(100)-oriented Si slab with a 2×1 reconstruction and every dimer atom singly terminated by Cl, recoil ejection of Cl from the surface, individual trajectory of chlorine recoiling perpendicularly outward from the very top of the slab, initial kinetic energy 5.107 eV, 1 Cl–Si bond to the surface, 0 K, 1.18 nm² cell / r²SCAN molecular dynamics / out-of-plane kinetic energy of the chlorine atom at 10.14 fs: 4.11 eV / out-of-plane kinetic energy of the chlorine atom at 22.52 fs: 2.72 eV / out-of-plane kinetic energy of the chlorine atom at 38.04 fs: 1.59 eV / out-of-plane kinetic energy of the chlorine atom at 58.66 fs: 0.83 eV / out-of-plane kinetic energy of the chlorine atom at 82.51 fs: 0.54 eV